Relaxed structures from a DFT study of these cases:
- an O vacancy with 2 N in place of 2 O beside it near the interface of SiO2 on the polar faces of GaN
- an O vacancy near the interface of SiO2 on the polar faces of GaN

They can include metastable forms and reference structures, such as a clean host or a free molecule. Learned potentials proposed many of the starting structures, and made any amorphous part.

A periodic cell (Ga79H6N77O70Si33, charge +3, net moment 1 μB), relaxed in r2SCAN:
265
Lattice="11.4786 0 0 -0.4415 11.4701 0 0.483 -0.349 25.1699" pbc="T T T"
N 2.302 8.88 0.425
N 8.478 7.258 0.543
N 4.597 11.159 0.597
N 9.396 4.229 0.718
N 3.248 5.767 0.733
N 0.133 6.504 0.724
N 5.414 8.067 0.684
N 6.291 4.994 0.795
N 10.707 9.6 0.847
N 7.721 10.403 0.848
N 1.873 0.481 0.861
N 10.31 1.218 0.915
N 7.204 1.984 0.88
N 4.121 2.765 0.919
N 1.019 3.496 0.865
Ga 4.066 9.4 1.221
Ga 3.711 0.927 1.336
Ga 8.07 5.494 1.339
Ga 1.888 7.097 1.271
Ga 10.282 7.774 1.276
Ga 1.024 10.115 1.347
Ga 6.762 0.172 1.388
Ga 2.77 4.025 1.45
Ga 11.142 4.771 1.393
Ga 4.998 6.281 1.423
Ga 7.206 8.605 1.35
Ga 0.557 1.736 1.518
Ga 8.986 2.473 1.453
Ga 5.889 3.251 1.486
Ga 9.453 10.927 1.517
N 1.91 7.092 3.25
N 4.097 9.367 3.214
N 6.761 0.176 3.348
N 3.68 0.943 3.319
N 11.16 4.766 3.348
N 8.083 5.544 3.297
N 4.997 6.311 3.339
N 10.266 7.823 3.263
N 7.2 8.588 3.295
N 1.027 10.115 3.303
N 0.585 1.722 3.437
N 8.966 2.485 3.403
N 5.882 3.248 3.408
N 2.777 4.021 3.377
N 9.424 10.894 3.439
Ga 0.134 6.57 3.915
Ga 5.422 8.108 3.933
Ga 2.358 8.861 3.933
Ga 4.548 11.133 3.948
Ga 1.917 0.427 3.973
Ga 10.294 1.216 4.048
Ga 7.201 1.96 4.009
Ga 4.104 2.728 3.99
Ga 1.011 3.513 4.016
Ga 9.392 4.279 3.996
Ga 6.328 5.044 3.991
Ga 3.223 5.819 3.953
Ga 8.523 7.316 3.956
Ga 10.747 9.59 3.97
Ga 7.644 10.371 3.987
N 1.896 0.437 5.938
N 4.103 2.746 5.941
N 9.384 4.283 5.95
N 6.321 5.052 5.938
N 3.243 5.818 5.895
N 0.14 6.577 5.888
N 8.52 7.324 5.916
N 5.438 8.102 5.896
N 2.361 8.878 5.894
N 10.751 9.614 5.933
N 4.552 11.141 5.915
N 10.298 1.212 6.007
N 7.198 1.974 5.954
N 1.01 3.505 5.957
N 7.652 10.376 5.951
Ga 6.759 0.187 6.549
Ga 3.663 0.952 6.532
Ga 2.778 4.048 6.536
Ga 11.161 4.79 6.533
Ga 1.922 7.089 6.506
Ga 10.282 7.839 6.543
Ga 0.596 1.72 6.597
Ga 8.958 2.493 6.578
Ga 5.878 3.267 6.557
Ga 8.069 5.558 6.604
Ga 5 6.325 6.568
Ga 7.197 8.59 6.564
Ga 4.124 9.359 6.562
Ga 1.033 10.127 6.57
Ga 9.426 10.88 6.579
N 1.948 7.098 8.436
N 6.763 0.198 8.506
N 3.647 0.967 8.485
N 8.955 2.486 8.539
N 5.874 3.275 8.511
N 2.759 4.073 8.476
N 11.151 4.788 8.48
N 5.016 6.327 8.536
N 10.272 7.854 8.505
N 7.208 8.593 8.53
N 4.143 9.357 8.536
N 0.6 1.724 8.612
N 8.057 5.558 8.578
N 1.035 10.137 8.562
N 9.441 10.883 8.58
Ga 4.074 2.784 9.048
Ga 0.18 6.589 9.005
Ga 10.275 1.228 9.128
Ga 7.176 1.989 9.142
Ga 1.019 3.569 9.128
Ga 9.396 4.278 9.147
Ga 2.364 8.84 9.144
Ga 7.631 10.377 9.117
Ga 4.539 11.181 9.076
Ga 1.942 0.432 9.2
Ga 6.284 5.036 9.234
Ga 3.244 5.833 9.165
Ga 8.524 7.339 9.21
Ga 5.474 8.078 9.209
Ga 10.774 9.583 9.187
N 4.011 2.819 10.934
N 0.247 6.617 10.873
N 4.502 11.214 11.025
N 7.155 1.982 11.105
N 0.961 3.582 11.144
N 9.394 4.259 11.095
N 3.265 5.84 11.088
N 2.399 8.859 11.099
N 7.662 10.404 11.071
N 10.282 1.214 11.197
N 8.524 7.343 11.203
N 1.949 0.46 11.316
N 6.243 5.004 11.253
N 5.507 8.114 11.253
N 10.791 9.556 11.283
Ga 0.593 1.771 11.487
Ga 4.156 9.415 11.49
Ga 9.431 10.85 11.486
Ga 11.135 4.942 11.595
Ga 6.729 0.19 11.662
Ga 3.773 1.106 11.728
Ga 5.742 3.171 11.704
Ga 10.364 7.656 11.7
Ga 8.902 2.526 11.777
Ga 2.782 4.091 11.777
Ga 8.033 5.517 11.761
Ga 1.931 7.059 11.796
Ga 7.273 8.673 11.932
Ga 1.121 10.069 11.92
Ga 4.943 6.326 11.954
O 10.662 6.132 13.065
O 4.874 2.002 13.169
H 2.759 3.968 13.296
H 1.75 6.921 13.303
O 5.883 11.098 13.32
N 8.525 2.378 13.63
O 8.212 5.357 13.551
O 7.594 9.16 13.699
O 1.352 9.649 13.66
O 4.865 6.419 13.781
Si 9.627 5.67 14.237
Si 6.813 10.388 14.418
Si 4.926 2.333 14.774
O 6.078 3.511 14.844
O 8.275 0.099 15.007
O 10.167 4.354 14.989
O 3.218 8.084 14.983
Si 2.265 9.408 14.961
O 3.286 10.682 15.03
Si 8.799 1.601 15.112
Si 3.991 6.66 15.119
O 3.514 2.877 15.299
O 2.868 5.477 15.275
O 9.616 6.898 15.284
N 10.438 1.721 15.388
O 1.023 3.533 15.608
O 5.81 10.043 15.643
O 5.396 1.096 15.7
Si 10.956 3.272 15.894
Si 2.537 4.025 15.888
Si 4.544 11.005 15.994
Si 6.847 4.104 16.125
O 7.578 5.546 16.07
O 1.346 9.371 16.27
O 8.015 2.844 16.458
O 4.901 6.598 16.51
Si 8.552 6.827 16.483
O 8.011 8.339 16.712
O 10.314 9.728 16.866
O 5.781 4.24 17.327
O 10.407 3.322 17.456
O 2.661 4.078 17.471
Si 0.331 9.476 17.492
Si 8.848 9.484 17.518
O 4.13 10.766 17.527
O 7.912 10.798 17.688
Si 5.355 5.76 17.844
O 9.209 6.383 17.893
Si 8.908 3.001 17.991
O 0.397 8.1 18.353
O 0.768 10.715 18.457
O 6.675 6.302 18.66
O 8.648 1.631 18.756
O 8.286 4.195 18.862
Si 2.754 4.818 18.889
O 4.149 5.656 18.904
Si 4.789 -0.174 19.039
Si 7.911 0.191 19.004
Si 8.196 5.825 19.035
O 9.202 9.035 19.03
O 6.327 0.336 19.14
O 1.505 5.802 19.145
O 3.865 1.141 19.247
Si 0.976 7.257 19.607
O 2.775 3.605 19.933
Si 1.049 -0.223 19.985
O 1.43 1.347 20.126
O 3.987 10.076 20.062
Si 2.904 2.032 20.206
O 2.245 8.037 20.24
O 8.018 10.943 20.35
Si 9.305 9.961 20.363
O 10.569 10.958 20.437
O 8.68 6.346 20.48
O 11.256 7.037 20.697
Si 2.802 9.382 20.944
O 1.595 10.462 20.998
Si 9.778 7.23 21.309
O 9.386 8.798 21.464
O 3.61 2.024 21.659
O 5.449 0.095 22.29
O 3.192 8.997 22.487
Si 4.618 1.394 22.697
O 9.693 6.732 22.875
O 5.838 2.313 23.319
O 5.696 8.972 23.376
O 11.135 4.54 23.543
O 1.143 7.6 23.492
O 4.986 4.364 23.596
O 8.455 4.468 23.591
O 2.379 4.983 23.576
O 1.105 1.211 23.739
O 9.748 2.234 23.657
O 7.001 6.547 23.693
O 4.362 6.827 23.744
O 7.77 -0.226 23.803
O 8.27 8.65 23.839
Si 2.235 8.717 23.788
Ga 5.588 10.712 23.796
O 9.896 10.659 23.805
O 3.683 0.871 23.936
Ga 0.808 5.862 23.937
O 1.503 10.175 23.893
Ga 6.731 4.518 24.032
Si 8.586 7.09 23.986
Ga 10.839 0.9 24.111
Si 9.84 3.774 24.069
Si 3.81 5.342 24.123
Si 5.74 7.595 24.097
Si 8.434 10.194 24.249
Si 2.238 0.241 24.28
H 7.716 1.602 25.025
H 1.5 3.096 25.011
H 11.139 9.378 25.001
H 4.666 2.457 25.073

A periodic cell (Ga79H6N77O70Si33, charge +3, net moment 1 μB), relaxed in r2SCAN:
265
Lattice="11.4786 0 0 -0.4415 11.4701 0 0.483 -0.349 25.1699" pbc="T T T"
N 2.351 8.902 0.412
N 8.528 7.299 0.518
N 4.641 11.196 0.6
N 9.448 4.263 0.723
N 3.297 5.792 0.742
N 0.185 6.529 0.734
N 5.458 8.096 0.687
N 1.935 0.519 0.849
N 6.343 5.031 0.801
N 10.763 9.636 0.84
N 7.765 10.431 0.84
N 10.358 1.249 0.914
N 7.256 2.016 0.88
N 4.179 2.794 0.916
N 1.073 3.525 0.871
Ga 4.113 9.432 1.218
Ga 3.766 0.962 1.347
Ga 8.124 5.534 1.333
Ga 1.941 7.126 1.272
Ga 10.335 7.807 1.265
Ga 7.253 8.634 1.344
Ga 1.085 10.147 1.334
Ga 6.81 0.204 1.386
Ga 11.195 4.798 1.4
Ga 5.046 6.313 1.43
Ga 0.609 1.762 1.512
Ga 9.037 2.506 1.454
Ga 5.944 3.284 1.487
Ga 2.827 4.049 1.456
Ga 9.501 10.955 1.508
N 4.156 9.395 3.219
N 6.818 0.205 3.348
N 3.744 0.969 3.327
N 8.142 5.574 3.298
N 5.053 6.339 3.348
N 1.968 7.118 3.253
N 10.322 7.85 3.256
N 7.255 8.613 3.293
N 1.09 10.141 3.297
N 0.646 1.745 3.434
N 9.021 2.513 3.406
N 5.942 3.272 3.412
N 2.841 4.044 3.385
N 11.219 4.79 3.355
N 9.48 10.918 3.434
Ga 0.192 6.599 3.912
Ga 5.479 8.136 3.942
Ga 2.419 8.884 3.938
Ga 1.982 0.453 3.974
Ga 10.354 1.243 4.04
Ga 7.26 1.983 4.02
Ga 4.168 2.751 4.003
Ga 1.073 3.535 4.017
Ga 9.45 4.305 3.999
Ga 6.386 5.069 3.989
Ga 3.278 5.844 3.961
Ga 8.582 7.346 3.957
Ga 10.808 9.615 3.96
Ga 7.698 10.397 3.983
Ga 4.61 11.157 3.958
N 1.978 0.461 5.94
N 6.381 5.069 5.938
N 3.301 5.839 5.906
N 0.205 6.602 5.885
N 8.584 7.352 5.922
N 5.5 8.125 5.913
N 2.432 8.893 5.905
N 10.818 9.634 5.925
N 7.709 10.4 5.946
N 4.626 11.16 5.93
N 10.365 1.238 5.997
N 7.264 1.989 5.973
N 4.175 2.758 5.959
N 1.079 3.525 5.959
N 9.449 4.304 5.959
Ga 2.849 4.063 6.543
Ga 11.234 4.818 6.526
Ga 1.978 7.107 6.523
Ga 10.351 7.86 6.549
Ga 6.829 0.201 6.58
Ga 3.744 0.962 6.563
Ga 0.667 1.736 6.588
Ga 9.027 2.51 6.585
Ga 5.948 3.288 6.572
Ga 8.126 5.582 6.593
Ga 5.061 6.341 6.571
Ga 7.262 8.621 6.575
Ga 4.189 9.386 6.585
Ga 1.103 10.15 6.56
Ga 9.484 10.902 6.556
N 3.759 0.962 8.533
N 5.953 3.293 8.534
N 2.841 4.079 8.48
N 11.238 4.813 8.473
N 5.076 6.33 8.539
N 1.997 7.108 8.465
N 10.345 7.872 8.52
N 7.273 8.625 8.546
N 1.117 10.159 8.538
N 9.502 10.906 8.525
N 6.85 0.207 8.555
N 0.684 1.728 8.593
N 9.032 2.499 8.564
N 8.112 5.575 8.567
N 4.211 9.386 8.574
Ga 10.366 1.209 9.115
Ga 4.153 2.796 9.072
Ga 1.096 3.572 9.114
Ga 9.479 4.321 9.101
Ga 0.239 6.597 9.059
Ga 2.419 8.857 9.149
Ga 2.03 0.442 9.196
Ga 7.239 2.001 9.155
Ga 3.306 5.843 9.179
Ga 8.579 7.35 9.178
Ga 5.535 8.08 9.202
Ga 10.835 9.651 9.151
Ga 7.746 10.4 9.186
Ga 4.653 11.187 9.174
Ga 6.347 5.056 9.265
N 4.11 2.818 10.956
N 9.478 4.302 11.045
N 0.25 6.609 10.973
N 1.058 3.57 11.093
N 3.301 5.85 11.099
N 2.451 8.863 11.107
N 10.88 9.639 11.137
N 7.802 10.411 11.122
N 10.376 1.223 11.169
N 7.247 2.007 11.178
N 8.59 7.34 11.196
N 5.55 8.084 11.217
N 4.676 11.194 11.209
N 2.048 0.465 11.308
N 6.31 5.031 11.299
Ga 0.689 1.775 11.465
Ga 9.032 2.539 11.456
Ga 10.403 7.827 11.47
Ga 4.21 9.377 11.482
Ga 11.234 4.878 11.675
Ga 6.926 0.198 11.827
Ga 3.862 1.107 11.773
Ga 5.814 3.196 11.763
Ga 2.847 4.088 11.774
Ga 8.125 5.521 11.798
Ga 1.971 7.063 11.84
Ga 9.547 10.879 11.836
Ga 7.307 8.661 11.854
Ga 1.164 10.083 11.883
Ga 4.968 6.334 12
O 4.919 1.958 13.197
H 2.824 3.979 13.289
H 1.786 6.975 13.341
O 11.048 5.424 13.38
O 8.371 5.2 13.538
O 7.345 0.132 13.591
O 7.303 8.949 13.649
O 1.267 9.669 13.646
N 10.036 10.781 13.669
O 4.711 6.49 13.809
Si 9.778 5.157 14.322
Si 7.016 10.278 14.502
Si 4.87 2.379 14.793
O 5.998 3.56 14.837
O 9.886 3.639 14.924
Si 2.203 9.469 14.941
O 3.286 10.692 14.907
O 3.022 8.084 15.083
O 3.398 2.867 15.234
Si 3.84 6.667 15.168
O 2.745 5.446 15.303
Si 9.874 11.105 15.316
O 9.791 6.333 15.458
O 5.749 10.114 15.479
O 8.315 10.568 15.547
N 10.83 1.165 15.631
O 5.305 1.141 15.727
O 0.859 3.462 15.66
Si 2.388 3.973 15.88
Si 4.504 11.046 15.929
Si 10.86 2.855 15.955
O 7.375 5.621 16.049
Si 6.705 4.143 16.186
O 1.277 9.671 16.25
Si 8.584 6.63 16.487
O 4.727 6.689 16.567
O 8.182 8.209 16.559
O 10.272 10.046 16.629
O 7.755 3.044 16.718
O 5.508 4.3 17.269
Si 8.575 9.611 17.27
O 10.249 3.022 17.47
O 2.561 4.001 17.465
Si 0.277 9.625 17.479
O 4.073 10.754 17.451
O 7.376 10.595 17.767
Si 5.182 5.784 17.865
Si 8.701 2.918 18.032
O 9.064 6.26 17.983
O 0.28 8.171 18.173
O 0.572 10.808 18.524
O 8.461 1.488 18.734
O 6.528 6.195 18.722
O 9.305 9.346 18.727
Si 2.591 4.811 18.845
O 3.96 5.681 18.918
Si 4.57 -0.135 18.966
Si 7.619 0.139 19.033
O 1.329 5.818 18.973
O 3.58 1.149 19.087
O 8.261 4.081 19.084
Si 8.044 5.695 19.112
O 6.061 0.417 19.254
Si 0.819 7.273 19.444
O 2.568 3.63 19.939
O 3.74 10.121 19.979
Si 0.873 -0.184 20.09
O 2.074 8.043 20.112
Si 2.778 2.057 20.177
Si 9.174 10.01 20.218
O 1.312 1.356 20.289
O 7.806 10.854 20.322
O 8.509 6.297 20.536
O 11.096 7.055 20.517
O 10.379 11.048 20.508
Si 2.627 9.355 20.881
O 1.381 10.384 21.035
Si 9.655 7.219 21.218
O 9.211 8.77 21.228
O 3.681 2.02 21.521
O 5.437 0.08 22.283
O 3.131 8.925 22.378
Si 4.644 1.422 22.622
O 9.7 6.808 22.812
O 5.885 2.332 23.213
O 5.668 9.012 23.397
O 11.164 4.592 23.537
O 1.123 7.646 23.525
O 5.027 4.372 23.622
O 8.502 4.527 23.608
O 2.418 5.014 23.587
O 1.132 1.235 23.738
O 9.782 2.275 23.667
O 7.027 6.587 23.686
O 4.395 6.847 23.748
O 7.801 -0.187 23.802
Si 2.264 8.732 23.758
O 8.284 8.693 23.805
O 9.933 10.686 23.803
Ga 5.619 10.758 23.795
O 3.699 0.992 23.892
Ga 0.849 5.894 23.947
O 1.612 10.223 23.875
Ga 6.773 4.572 24.033
Si 8.619 7.133 23.956
Ga 10.87 0.93 24.106
Si 9.882 3.815 24.072
Si 3.854 5.362 24.132
Si 5.765 7.628 24.1
Si 8.466 10.229 24.238
Si 2.295 0.295 24.267
H 7.77 1.635 25.025
H 1.557 3.131 25.016
H 11.191 9.408 24.993
H 4.709 2.48 25.069

A periodic cell (Ga79H6N77O70Si33, charge +3, net moment 1 μB), relaxed in r2SCAN:
265
Lattice="11.4786 0 0 -0.4415 11.4701 0 0.483 -0.349 25.1699" pbc="T T T"
N 2.308 8.865 0.428
N 8.48 7.247 0.541
N 4.595 11.144 0.598
N 9.397 4.222 0.723
N 3.248 5.753 0.74
N 0.137 6.496 0.723
N 5.412 8.051 0.691
N 6.289 4.983 0.802
N 10.711 9.588 0.844
N 7.719 10.387 0.849
N 1.881 0.473 0.851
N 10.31 1.21 0.916
N 7.201 1.975 0.88
N 4.12 2.752 0.918
N 1.022 3.488 0.865
Ga 4.067 9.386 1.227
Ga 3.714 0.915 1.335
Ga 8.069 5.486 1.339
Ga 1.89 7.085 1.274
Ga 10.282 7.762 1.27
Ga 7.204 8.59 1.348
Ga 1.031 10.104 1.336
Ga 6.761 0.159 1.38
Ga 8.984 2.465 1.448
Ga 11.144 4.763 1.387
Ga 4.995 6.269 1.431
Ga 0.561 1.725 1.506
Ga 5.885 3.239 1.487
Ga 2.773 4.012 1.453
Ga 9.454 10.914 1.507
N 4.095 9.354 3.226
N 6.753 0.165 3.341
N 3.684 0.931 3.318
N 11.16 4.757 3.344
N 8.077 5.537 3.302
N 1.908 7.078 3.26
N 10.264 7.808 3.26
N 7.191 8.572 3.296
N 1.031 10.099 3.297
N 0.588 1.71 3.428
N 8.957 2.478 3.4
N 5.872 3.236 3.413
N 2.779 4.009 3.382
N 4.988 6.301 3.352
N 9.421 10.878 3.431
Ga 0.131 6.559 3.918
Ga 5.416 8.096 3.946
Ga 2.356 8.846 3.944
Ga 1.923 0.412 3.963
Ga 10.292 1.206 4.026
Ga 7.191 1.944 4.004
Ga 4.097 2.711 4.002
Ga 1.011 3.503 4.005
Ga 9.392 4.272 3.986
Ga 6.32 5.031 3.988
Ga 3.215 5.804 3.969
Ga 8.52 7.31 3.957
Ga 10.749 9.574 3.957
Ga 7.634 10.359 3.972
Ga 4.545 11.121 3.955
N 1.911 0.419 5.921
N 1.009 3.497 5.943
N 9.385 4.283 5.943
N 6.305 5.039 5.938
N 3.227 5.798 5.923
N 0.135 6.562 5.899
N 8.514 7.323 5.922
N 5.425 8.087 5.92
N 2.358 8.856 5.915
N 10.754 9.593 5.917
N 7.631 10.364 5.929
N 4.548 11.125 5.927
N 10.291 1.205 5.976
N 7.178 1.956 5.951
N 4.088 2.725 5.961
Ga 8.944 2.487 6.539
Ga 11.17 4.772 6.535
Ga 1.906 7.073 6.527
Ga 10.281 7.828 6.55
Ga 9.412 10.861 6.526
Ga 6.753 0.166 6.564
Ga 3.662 0.925 6.569
Ga 0.606 1.702 6.558
Ga 5.863 3.254 6.557
Ga 2.762 4.022 6.561
Ga 8.055 5.551 6.58
Ga 4.985 6.306 6.579
Ga 7.188 8.591 6.571
Ga 4.115 9.354 6.585
Ga 1.028 10.123 6.568
N 6.762 0.174 8.534
N 3.663 0.931 8.536
N 0.62 1.692 8.518
N 8.926 2.499 8.489
N 5.85 3.269 8.514
N 2.728 4.037 8.518
N 11.175 4.761 8.495
N 1.92 7.078 8.484
N 10.27 7.838 8.531
N 7.188 8.599 8.541
N 1.034 10.141 8.549
N 9.424 10.861 8.476
N 8.029 5.555 8.55
N 4.985 6.299 8.562
N 4.127 9.356 8.577
Ga 10.291 1.203 8.99
Ga 0.156 6.554 9.046
Ga 7.149 1.977 9.101
Ga 4.064 2.757 9.072
Ga 9.395 4.297 9.073
Ga 2.334 8.845 9.146
Ga 0.989 3.465 9.195
Ga 3.213 5.797 9.173
Ga 8.491 7.325 9.172
Ga 5.454 8.06 9.209
Ga 10.753 9.632 9.155
Ga 7.676 10.383 9.163
Ga 4.562 11.164 9.166
Ga 1.921 0.439 9.25
Ga 6.276 5.017 9.251
N 10.239 1.245 10.888
N 4.019 2.791 10.961
N 9.392 4.292 11.023
N 0.167 6.57 10.976
N 7.14 1.997 11.108
N 3.209 5.793 11.147
N 2.36 8.84 11.116
N 7.739 10.404 11.101
N 0.927 3.416 11.195
N 8.501 7.318 11.184
N 5.472 8.068 11.226
N 10.789 9.618 11.175
N 4.581 11.173 11.199
N 1.952 0.448 11.3
Ga 8.936 2.507 11.325
N 6.25 4.992 11.274
Ga 10.308 7.807 11.452
Ga 4.127 9.36 11.502
Ga 11.157 4.804 11.67
Ga 1.884 7.056 11.749
Ga 9.5 10.991 11.736
Ga 6.841 0.192 11.76
Ga 3.76 1.079 11.772
Ga 0.427 1.575 11.835
Ga 5.732 3.165 11.756
Ga 2.717 3.995 11.774
Ga 8.055 5.497 11.791
Ga 7.245 8.666 11.85
Ga 1.079 10.105 11.924
Ga 4.941 6.291 11.972
N 10.955 0.39 13.2
O 4.889 2.011 13.208
H 2.752 3.944 13.308
H 1.719 6.926 13.319
O 11.044 5.446 13.357
O 7.225 0.203 13.518
O 8.379 5.218 13.527
O 7.297 9.014 13.632
O 1.366 9.698 13.665
O 4.864 6.329 13.791
Si 9.775 5.246 14.327
Si 7.155 10.4 14.44
Si 10.329 0.303 14.709
Si 4.907 2.411 14.814
O 3.17 8.039 14.776
O 6.059 3.571 14.888
Si 2.353 9.438 14.903
O 3.508 10.599 14.886
O 8.67 10.806 15.03
O 9.903 3.798 15.06
Si 3.956 6.646 15.09
O 2.793 5.491 15.227
O 3.436 2.924 15.261
O 9.802 6.487 15.381
O 6.057 10.289 15.621
O 0.899 3.59 15.719
O 5.309 1.175 15.755
N 10.919 1.359 15.848
Si 2.449 4.052 15.893
O 7.424 5.708 16.026
Si 4.661 11.05 15.952
Si 10.896 3.069 16.108
Si 6.765 4.22 16.209
O 1.541 9.454 16.281
Si 8.627 6.741 16.46
O 4.769 6.765 16.518
O 8.293 8.335 16.592
O 7.813 3.153 16.81
O 10.504 9.811 16.829
O 5.572 4.418 17.29
O 4.164 10.697 17.442
O 2.646 4.167 17.461
Si 0.496 9.488 17.492
Si 9.02 9.51 17.464
O 10.287 3.244 17.607
O 8.065 10.81 17.674
Si 5.261 5.916 17.849
O 9.133 6.307 17.934
Si 8.734 3.085 18.151
O 0.496 8.063 18.27
O 0.923 10.677 18.51
O 6.603 6.382 18.676
O 8.54 1.667 18.872
Si 2.752 4.862 18.898
O 4.056 5.828 18.918
Si 4.81 -0.251 18.969
Si 7.951 0.169 18.98
O 9.378 9.062 18.984
O 6.358 0.176 19.079
Si 8.106 5.871 19.113
O 3.931 1.098 19.191
O 8.259 4.25 19.179
O 1.454 5.757 19.225
Si 0.955 7.244 19.598
O 2.909 3.605 19.879
Si 1.126 -0.192 20.001
O 3.966 10.02 20.005
O 1.514 1.376 20.09
Si 3.003 2.029 20.146
O 2.184 8.046 20.274
Si 9.388 9.994 20.325
O 8.062 10.907 20.32
O 10.628 11.023 20.405
O 8.562 6.525 20.515
O 11.196 7.057 20.64
Si 2.8 9.378 20.946
O 1.641 10.509 21.059
Si 9.752 7.295 21.305
O 9.456 8.879 21.474
O 3.694 2.021 21.607
O 5.459 0.064 22.288
O 3.211 8.98 22.485
Si 4.647 1.378 22.681
O 9.701 6.755 22.864
O 5.865 2.284 23.333
O 5.695 8.955 23.387
O 11.137 4.535 23.549
O 1.155 7.589 23.488
O 4.987 4.337 23.61
O 8.464 4.484 23.606
O 2.381 4.962 23.585
O 1.101 1.197 23.738
O 9.741 2.231 23.668
O 6.999 6.532 23.698
O 4.363 6.806 23.749
O 7.77 -0.235 23.813
O 8.262 8.637 23.837
Si 2.249 8.704 23.782
O 9.898 10.648 23.82
Ga 5.591 10.694 23.797
O 3.68 0.879 23.907
Ga 0.815 5.855 23.932
O 1.518 10.161 23.897
Ga 6.733 4.508 24.034
Si 8.588 7.076 23.978
Ga 10.835 0.893 24.106
Si 9.843 3.771 24.072
Si 3.813 5.322 24.128
Si 5.739 7.576 24.102
Si 8.433 10.18 24.246
Si 2.245 0.234 24.265
H 7.709 1.595 25.025
H 1.508 3.093 25.01
H 11.143 9.364 24.997
H 4.662 2.445 25.072
